Relaxed structures from a DFT study of the As vacancy at the Ga core of the Frank partial of vacancy type in GaAs (F-43m)

They can include metastable forms and reference structures, such as a clean host or a free molecule. Learned potentials proposed many of the starting structures, and made any amorphous part.

The defect in the dipole's cell (As307Ga308, charge +2), relaxed in r2SCAN:
615
Lattice="21.3215 -21.2769 -1.8854 20.0624 21.2769 1.9412 0 0 16.0337" pbc="T T T"
Ga 26.285 -11.019 0.048
As 33.065 -7.438 0.048
Ga 7.861 -6.643 0.041
As 7.91 -4.173 0.032
Ga 10.272 -3.617 -0.03
Ga 3.354 -2.958 0.03
As 3.501 -0.472 0.043
As 37.724 -0.355 0.045
As 19.115 -18.342 0.087
Ga 21.502 -17.578 0.093
As 21.588 -15.113 0.075
Ga 23.945 -14.33 0.066
Ga 16.947 -14.108 0.076
As 23.969 -11.863 0.061
As 16.994 -11.642 0.072
Ga 19.342 -10.956 0.07
Ga 12.427 -10.409 0.075
As 26.276 -8.55 0.064
As 19.365 -8.505 0.07
As 12.438 -7.952 0.09
Ga 21.686 -7.763 0.064
Ga 28.47 -7.464 0.104
Ga 14.807 -7.392 0.063
Ga 35.276 -6.261 0.059
As 21.684 -5.319 0.066
As 14.835 -4.958 0.065
Ga 23.988 -4.582 0.061
Ga 17.181 -4.33 0.073
Ga 30.516 -3.869 0.11
As 35.284 -3.734 0.056
Ga 37.647 -2.851 0.057
As 24.024 -2.14 0.051
As 17.241 -1.91 0.094
Ga 19.556 -1.176 0.078
Ga 12.699 -0.594 0.095
As 28.371 -5 0.229
Ga 14.955 2.121 0.217
As 12.601 1.74 0.865
Ga 9.468 7.589 1.793
As 7.361 6.195 1.947
As 14.094 7.662 1.93
As 9.53 10.053 1.893
Ga 11.686 11.348 1.924
Ga 27.459 -14.281 2.042
Ga 29.674 -10.595 2.023
As 4.504 -3.838 2.032
Ga 6.891 -3.167 2.034
As 7.173 -0.652 2.025
As 34.105 -0.312 2.033
Ga 4.815 0.319 2.022
Ga 38.963 0.455 2.049
Ga 31.915 0.943 2.017
As 22.996 1.165 2.042
As 4.972 2.822 2.013
As 32.16 3.441 2.002
Ga 7.376 3.613 2.023
Ga 34.544 4.021 2.014
As 25.317 4.306 2.015
As 18.539 4.52 2.043
Ga 27.653 4.908 2
Ga 20.828 5.297 2.022
As 34.649 6.508 2.007
As 27.725 7.343 1.989
As 20.848 7.735 1.988
Ga 30.104 7.852 1.996
Ga 23.165 8.464 1.989
Ga 16.341 8.585 1.964
As 30.12 10.311 1.993
As 23.189 10.909 1.977
As 16.309 11.026 1.954
Ga 25.526 11.597 1.981
Ga 18.615 11.863 1.964
As 25.56 14.045 1.974
As 18.638 14.319 1.957
Ga 20.979 15.099 1.965
As 21.046 17.559 1.959
As 22.686 -18.407 2.102
Ga 17.95 -17.49 2.089
As 25.12 -15.143 2.072
As 18.067 -15.011 2.079
Ga 20.429 -14.277 2.08
As 20.477 -11.813 2.074
As 27.471 -11.774 2.053
As 13.537 -11.347 2.068
Ga 22.813 -11.04 2.066
Ga 15.893 -10.725 2.075
As 22.827 -8.579 2.07
As 15.91 -8.272 2.078
As 29.747 -8.12 2.053
Ga 25.136 -7.752 2.069
As 8.953 -7.571 2.052
Ga 18.258 -7.63 2.075
Ga 11.303 -6.965 2.064
Ga 31.888 -6.766 2.057
As 25.111 -5.291 2.09
As 18.276 -5.191 2.078
As 11.317 -4.48 2.071
Ga 20.59 -4.465 2.076
As 31.896 -4.246 2.063
Ga 13.725 -4.113 2.071
Ga 34.08 -2.923 2.056
As 20.686 -2.028 2.07
As 13.7 -1.716 2.078
Ga 22.991 -1.257 2.106
Ga 16.078 -1.076 2.086
As 16.256 1.317 2.093
Ga 25.319 1.89 2.075
Ga 18.524 2.091 2.062
Ga 13.992 5.269 2.132
Ga 27.217 -4.01 2.267
As 11.566 4.759 2.543
As 12.745 1.506 3.387
Ga 26.556 -1.657 3.653
As 10.847 6.9 3.667
As 26.468 0.845 3.942
Ga 12.898 8.288 3.911
As 12.891 10.722 3.934
As 19.977 20.874 3.948
As 12.439 -7.942 4.045
Ga 28.478 -7.551 4.03
Ga 30.528 -3.896 4.033
Ga 3.354 -2.962 4.028
As 3.506 -0.477 4.001
Ga 1.169 0.396 3.996
As 30.567 0.49 4.043
Ga 35.383 0.522 4.038
Ga 21.862 2.008 4.043
Ga 15.041 2.116 4.028
As 8.554 2.617 4.05
As 35.629 3.05 4.023
Ga 3.753 3.654 3.998
As 28.729 4.067 4.013
As 21.92 4.442 4.029
Ga 31.119 4.448 4.014
Ga 24.236 5.162 4.026
Ga 17.433 5.346 4.045
As 31.203 6.912 4.003
Ga 33.57 7.467 4.013
As 24.278 7.595 3.99
As 17.441 7.779 3.988
Ga 26.614 8.263 3.973
Ga 19.738 8.582 3.994
As 26.64 10.698 3.978
As 19.75 11.03 3.974
Ga 29.014 11.245 3.993
Ga 15.133 11.773 3.957
Ga 22.077 11.788 3.978
As 22.121 14.245 3.971
As 15.149 14.251 3.951
Ga 24.472 14.965 3.98
Ga 17.469 15.127 3.959
As 17.505 17.597 3.951
Ga 19.876 18.397 3.958
As 19.116 -18.344 4.098
Ga 21.502 -17.584 4.107
As 21.584 -15.119 4.087
Ga 23.939 -14.341 4.08
Ga 16.95 -14.108 4.081
As 23.957 -11.874 4.072
As 16.996 -11.644 4.077
Ga 19.342 -10.957 4.078
Ga 26.269 -11.037 4.057
Ga 12.432 -10.398 4.056
As 26.265 -8.574 4.067
As 19.363 -8.509 4.08
Ga 21.684 -7.771 4.077
As 33.071 -7.454 4.056
Ga 14.805 -7.374 4.087
Ga 7.853 -6.639 4.056
Ga 35.278 -6.262 4.067
As 21.661 -5.332 4.087
As 28.449 -5.137 4.052
As 14.826 -4.935 4.098
Ga 23.938 -4.549 4.077
Ga 17.177 -4.328 4.085
As 7.895 -4.166 4.063
As 35.285 -3.735 4.061
Ga 37.646 -2.851 4.067
As 24.151 -2.134 4.07
As 17.242 -1.907 4.072
Ga 19.558 -1.174 4.064
Ga 12.701 -0.78 4.137
As 37.724 -0.355 4.052
Ga 8.245 0.114 4.149
As 19.562 1.257 4.09
As 15.17 4.51 4.091
Ga 10.262 -3.642 4.178
Ga 29.607 -1.692 4.33
Ga 11.025 3.099 4.255
Ga 28.588 1.764 4.747
As 10.349 -1.224 4.816
Ga 9.551 7.345 5.791
As 9.588 9.903 5.842
Ga 25.277 1.769 5.932
As 7.347 6.156 5.907
As 13.994 7.531 5.945
Ga 11.681 11.322 5.934
As 27.484 -11.795 6.048
Ga 29.702 -10.641 5.963
As 29.748 -8.151 6.012
Ga 31.876 -6.775 6.048
As 4.467 -3.854 6.041
As 34.145 -0.326 6.045
Ga 4.667 0.339 6.032
Ga 31.973 0.907 6.035
As 22.959 1.148 6.032
As 4.954 2.823 6.002
As 32.173 3.43 6.015
Ga 7.375 3.604 6.022
Ga 34.547 4.028 6.025
As 25.368 4.237 5.97
Ga 27.675 5.031 5.99
Ga 20.812 5.285 6.032
As 34.654 6.513 6.02
As 27.71 7.432 5.992
As 20.861 7.727 5.993
Ga 30.105 7.871 5.999
Ga 16.252 8.517 5.982
Ga 23.176 8.464 5.99
As 30.126 10.326 5.998
As 23.191 10.907 5.983
As 16.284 10.98 5.967
Ga 25.532 11.578 5.988
Ga 18.594 11.84 5.975
As 25.559 14.031 5.986
As 18.628 14.303 5.966
Ga 20.971 15.09 5.971
As 21.044 17.553 5.963
As 22.697 -18.407 6.115
Ga 17.949 -17.489 6.098
As 25.138 -15.145 6.08
As 18.065 -15.009 6.088
Ga 20.425 -14.278 6.089
Ga 27.493 -14.305 6.055
As 20.475 -11.814 6.083
As 13.533 -11.316 6.075
Ga 22.81 -11.045 6.078
Ga 15.897 -10.731 6.081
As 22.833 -8.587 6.079
As 15.913 -8.285 6.082
Ga 25.138 -7.754 6.075
As 8.967 -7.578 6.058
Ga 18.259 -7.632 6.085
Ga 11.352 -7.093 6.077
As 25.144 -5.306 6.063
As 18.269 -5.195 6.091
As 11.403 -4.665 6.085
Ga 20.58 -4.466 6.088
Ga 27.421 -4.395 6.109
As 31.876 -4.252 6.056
Ga 13.737 -4.008 6.104
Ga 6.832 -3.168 6.064
Ga 34.073 -2.939 6.059
As 20.674 -2.035 6.067
As 27.735 -1.961 6.054
As 13.852 -1.564 6.143
Ga 22.994 -1.272 6.052
Ga 16.201 -1.033 6.092
As 6.924 -0.636 6.085
Ga 38.973 0.452 6.058
As 16.055 1.372 6.135
Ga 18.389 2.106 6.077
As 18.509 4.532 6.069
Ga 13.901 5.083 6.079
As 12.102 3.451 6.391
Ga 28.627 1.816 7.228
As 10.378 -1.189 7.344
As 10.699 6.883 7.849
Ga 12.83 8.211 7.941
As 12.871 10.673 7.944
As 7.91 -4.174 8.048
Ga 10.272 -3.618 7.987
Ga 3.353 -2.959 8.047
Ga 29.583 -1.718 7.976
Ga 26.363 -1.2 8.017
Ga 8.332 0.21 7.966
Ga 1.168 0.396 8.035
As 30.55 0.493 8.005
As 26.412 1.163 8.007
As 19.578 1.253 8.045
Ga 21.878 2.007 8.038
As 35.631 3.048 8.029
Ga 3.773 3.654 8.008
As 28.747 4.109 7.98
As 21.932 4.438 8.025
Ga 31.133 4.49 7.997
Ga 24.25 5.135 7.961
As 31.212 6.944 8.006
Ga 33.577 7.495 8.017
As 24.281 7.577 7.985
As 17.449 7.779 7.983
Ga 26.613 8.258 8.012
Ga 19.745 8.579 7.987
As 26.637 10.693 8.001
As 19.75 11.026 7.98
Ga 29.008 11.242 8.001
Ga 15.111 11.757 7.963
Ga 22.077 11.781 7.985
As 15.142 14.244 7.96
As 22.111 14.237 7.979
Ga 24.458 14.953 7.984
Ga 17.465 15.124 7.967
As 17.508 17.596 7.959
Ga 19.883 18.398 7.966
As 20.003 20.877 7.956
As 19.116 -18.343 8.104
Ga 21.501 -17.581 8.11
As 21.586 -15.118 8.092
Ga 23.942 -14.339 8.082
Ga 16.955 -14.099 8.092
As 23.967 -11.876 8.077
As 17.001 -11.634 8.089
Ga 26.283 -11.04 8.059
Ga 19.348 -10.95 8.087
Ga 12.43 -10.403 8.092
As 26.282 -8.583 8.068
As 19.373 -8.499 8.088
As 12.439 -7.947 8.107
Ga 21.696 -7.756 8.082
Ga 28.528 -7.621 8.054
Ga 14.809 -7.388 8.081
As 33.061 -7.443 8.058
Ga 7.861 -6.644 8.057
Ga 35.272 -6.259 8.074
As 21.704 -5.31 8.083
As 28.516 -5.215 8.099
As 14.834 -4.955 8.085
Ga 24.009 -4.553 8.068
Ga 17.179 -4.327 8.094
Ga 30.569 -3.909 8.094
As 35.278 -3.732 8.071
Ga 37.643 -2.852 8.074
As 24.114 -2.118 8.062
As 17.247 -1.907 8.108
Ga 19.566 -1.177 8.08
Ga 12.696 -0.592 8.11
As 3.501 -0.473 8.06
As 37.724 -0.356 8.063
Ga 35.382 0.518 8.055
As 8.586 2.83 8.05
As 15.111 4.528 8.125
Ga 17.39 5.349 8.079
Ga 14.955 2.122 8.235
Ga 10.72 4.373 8.167
As 12.599 1.742 8.881
Ga 9.464 7.59 9.808
As 14.091 7.666 9.947
As 9.52 10.054 9.903
Ga 11.679 11.343 9.937
As 4.504 -3.84 10.049
As 27.727 -1.964 10.029
As 7.174 -0.652 10.042
As 34.082 -0.297 10.047
Ga 4.815 0.318 10.039
Ga 31.906 1.015 9.999
Ga 25.29 1.957 10.018
As 4.971 2.821 10.03
As 32.174 3.492 10.008
Ga 7.375 3.613 10.039
Ga 34.561 4.039 10.027
As 25.311 4.358 10.016
Ga 27.659 4.919 10.003
Ga 20.835 5.296 10.03
As 7.359 6.194 9.963
As 34.659 6.524 10.023
As 27.729 7.353 10.003
As 20.851 7.733 10.002
Ga 30.107 7.868 10.011
Ga 23.172 8.451 9.991
Ga 16.34 8.585 9.981
As 30.122 10.324 10.009
As 23.193 10.899 9.988
As 16.306 11.027 9.973
Ga 25.528 11.595 9.996
Ga 18.613 11.862 9.981
As 25.56 14.043 9.99
As 18.636 14.318 9.975
Ga 20.978 15.097 9.982
As 21.045 17.558 9.977
As 22.685 -18.408 10.12
Ga 17.952 -17.489 10.105
As 25.119 -15.146 10.09
As 18.068 -15.01 10.096
Ga 20.43 -14.278 10.097
Ga 27.458 -14.285 10.06
As 20.478 -11.814 10.09
As 27.47 -11.782 10.071
As 13.546 -11.334 10.086
Ga 22.814 -11.047 10.083
Ga 15.901 -10.716 10.092
Ga 29.678 -10.614 10.052
As 22.835 -8.588 10.083
As 15.916 -8.264 10.095
As 29.755 -8.151 10.081
Ga 25.145 -7.772 10.076
As 8.955 -7.568 10.07
Ga 18.265 -7.623 10.092
Ga 11.304 -6.962 10.082
Ga 31.892 -6.792 10.078
As 25.142 -5.319 10.076
As 18.286 -5.185 10.095
As 11.317 -4.477 10.089
Ga 20.602 -4.457 10.085
Ga 27.398 -4.395 10.091
As 31.903 -4.279 10.093
Ga 13.724 -4.109 10.089
Ga 6.891 -3.167 10.051
Ga 34.067 -2.927 10.073
As 20.69 -2.02 10.079
As 13.699 -1.712 10.093
Ga 22.997 -1.251 10.063
Ga 16.077 -1.072 10.096
Ga 38.965 0.453 10.065
As 22.99 1.174 10.053
As 16.261 1.32 10.108
Ga 18.532 2.091 10.072
As 18.545 4.52 10.057
Ga 13.989 5.272 10.15
As 11.562 4.766 10.563
As 12.745 1.51 11.404
As 10.84 6.91 11.689
Ga 29.618 -1.683 11.789
Ga 12.894 8.293 11.929
Ga 3.354 -2.962 12.044
Ga 26.364 -1.219 11.98
As 3.507 -0.477 12.018
Ga 1.17 0.395 12.012
As 30.565 0.517 12.001
Ga 35.382 0.522 12.04
As 26.403 1.155 12.033
Ga 15.043 2.118 12.043
As 35.631 3.052 12.036
Ga 3.752 3.653 12.016
As 28.747 4.12 12.031
As 21.92 4.447 12.047
Ga 31.136 4.489 12.022
Ga 24.229 5.179 12.043
As 31.215 6.944 12.019
Ga 33.583 7.483 12.029
As 24.279 7.608 12.009
As 17.443 7.778 12.003
Ga 26.618 8.268 11.989
Ga 19.741 8.58 12.009
As 12.881 10.727 11.954
As 26.642 10.702 11.995
As 19.751 11.027 11.99
Ga 29.016 11.249 12.012
Ga 15.127 11.774 11.975
Ga 22.08 11.78 11.992
As 22.122 14.24 11.986
As 15.141 14.252 11.97
Ga 24.472 14.963 11.997
Ga 17.464 15.126 11.976
As 17.5 17.596 11.969
Ga 19.873 18.395 11.975
As 19.978 20.873 11.965
As 19.115 -18.344 12.115
Ga 21.502 -17.583 12.124
As 21.584 -15.119 12.105
Ga 23.94 -14.341 12.097
Ga 16.954 -14.104 12.097
As 23.96 -11.875 12.09
As 17.001 -11.639 12.094
Ga 19.348 -10.951 12.094
Ga 26.272 -11.036 12.077
Ga 12.436 -10.393 12.075
As 26.276 -8.575 12.084
As 19.374 -8.5 12.094
As 12.442 -7.938 12.063
Ga 21.698 -7.759 12.087
Ga 28.504 -7.568 12.075
As 33.062 -7.457 12.091
Ga 14.807 -7.371 12.105
Ga 7.854 -6.638 12.075
Ga 35.271 -6.262 12.087
As 21.701 -5.313 12.089
As 28.487 -5.168 12.114
As 14.829 -4.932 12.114
Ga 24.001 -4.55 12.077
Ga 17.18 -4.326 12.099
As 7.895 -4.165 12.081
Ga 30.552 -3.885 12.095
As 35.276 -3.733 12.08
Ga 37.641 -2.851 12.086
As 24.106 -2.114 12.077
As 17.236 -1.904 12.083
Ga 19.549 -1.167 12.064
As 37.722 -0.354 12.066
As 19.566 1.262 12.107
Ga 21.866 2.016 12.06
As 8.553 2.619 12.068
As 15.172 4.512 12.107
Ga 17.437 5.345 12.06
Ga 10.261 -3.64 12.196
Ga 12.702 -0.776 12.154
Ga 8.245 0.116 12.167
Ga 11.024 3.102 12.272
As 10.35 -1.221 12.834
Ga 28.627 1.823 12.754
Ga 9.547 7.357 13.822
As 7.347 6.161 13.929
As 9.575 9.92 13.891
Ga 29.688 -10.601 14.022
As 27.75 -1.957 14.032
Ga 4.668 0.34 14.049
Ga 31.988 0.914 13.993
Ga 25.238 1.901 14.043
As 4.955 2.825 14.02
As 32.175 3.437 14.012
Ga 7.376 3.608 14.041
Ga 34.551 4.031 14.036
As 25.356 4.329 14.036
Ga 27.686 5.055 14.02
As 34.657 6.517 14.037
As 13.993 7.533 13.961
As 27.715 7.452 14.015
As 20.861 7.727 14.012
Ga 30.112 7.878 14.023
Ga 16.252 8.516 13.997
Ga 23.175 8.466 14.015
As 30.13 10.332 14.019
As 23.192 10.908 14.003
As 16.283 10.979 13.982
Ga 11.676 11.322 13.961
Ga 25.533 11.578 14.006
Ga 18.593 11.839 13.99
As 25.56 14.032 14.004
As 18.627 14.302 13.981
Ga 20.971 15.088 13.986
As 21.044 17.552 13.978
As 22.698 -18.405 14.132
Ga 17.947 -17.489 14.114
As 25.139 -15.141 14.099
As 18.063 -15.01 14.106
Ga 20.424 -14.277 14.106
Ga 27.494 -14.297 14.077
As 20.475 -11.813 14.1
As 27.483 -11.782 14.074
As 13.532 -11.321 14.093
Ga 22.809 -11.044 14.093
Ga 15.895 -10.734 14.098
As 22.83 -8.585 14.094
As 15.914 -8.287 14.097
As 29.713 -8.095 14.105
Ga 25.137 -7.763 14.087
As 8.968 -7.578 14.076
Ga 18.259 -7.633 14.098
Ga 11.353 -7.092 14.095
Ga 31.865 -6.769 14.082
As 25.134 -5.312 14.086
As 18.276 -5.196 14.1
As 11.403 -4.664 14.102
Ga 20.591 -4.47 14.091
Ga 27.389 -4.385 14.131
As 31.863 -4.248 14.113
Ga 13.737 -4.008 14.12
As 4.467 -3.853 14.058
Ga 6.832 -3.167 14.082
Ga 34.068 -2.942 14.085
As 20.633 -2.034 14.082
Ga 22.931 -1.258 14.051
Ga 16.202 -1.031 14.108
As 6.924 -0.635 14.103
As 34.149 -0.327 14.052
Ga 38.973 0.452 14.072
As 22.953 1.165 14.066
Ga 18.39 2.107 14.096
As 18.511 4.533 14.086
Ga 13.9 5.084 14.094
Ga 20.813 5.287 14.054
As 13.853 -1.563 14.159
As 16.056 1.373 14.15
As 12.104 3.449 14.407
Ga 28.638 1.82 15.222
As 10.379 -1.187 15.362
Ga 29.729 -1.658 15.649
Ga 26.145 -1.16 15.659
As 10.704 6.88 15.869
Ga 8.332 0.21 15.983
As 30.583 0.536 15.993
As 35.627 3.048 16.045
Ga 3.774 3.657 16.025
As 28.739 4.104 16.004
Ga 31.132 4.462 16.018
Ga 24.236 5.161 16.032
As 31.211 6.924 16.025
Ga 33.573 7.488 16.036
As 24.276 7.595 16.025
As 17.449 7.779 15.999
Ga 12.831 8.211 15.96
Ga 26.612 8.263 16.038
Ga 19.744 8.579 16.005
As 12.874 10.672 15.965
As 26.638 10.696 16.022
As 19.75 11.026 15.996
Ga 29.009 11.243 16.022
Ga 15.113 11.757 15.979
Ga 22.076 11.783 16.003
As 15.143 14.244 15.976
As 22.111 14.238 15.996
Ga 24.459 14.954 16.001
Ga 17.466 15.125 15.983
As 17.508 17.597 15.975
Ga 19.883 18.398 15.982
As 20.003 20.877 15.972
Ga 1.167 0.398 16.052
Ga 35.383 0.521 16.065
As 26.444 1.132 16.071
As 19.57 1.254 16.07
Ga 21.868 2.008 16.074
As 8.585 2.829 16.067
As 21.926 4.44 16.053
As 15.111 4.526 16.139
Ga 17.389 5.349 16.096
Ga 10.721 4.371 16.181
